Computed values

formula  method  remark  activation barrier from the adsorbed reactant [eV]
reaction AlH(Cp)* → AlH* + (Cp)* on Al-terminated γ-TiAl(110)  r2SCAN+rVV10//rev-vdW-DF2  the same calculation in rev-vdW-DF2 missed its lab check; the slab's lower magnetic state isn't used  0.59